## gas-phase reaction Ni(CO)3(PF3) → Ni(CO)2(PF3) + CO
a collision-limit estimate on r²SCAN-D4//PBE0-D3(BJ) results
remark: not checked against measurements
log10(k∞,max/s⁻¹) at 200 °C: 1.6

## gas-phase reaction La(OMe)3 → La(OMe)2 + OMe
a collision-limit estimate on PBE0-D3(BJ) results
remark: not checked against measurements
log10(k∞,max/s⁻¹) at 200 °C: -28.7
log10(k∞,max/s⁻¹) at 300 °C: -20.5
log10(k∞,max/s⁻¹) at 400 °C: -14.7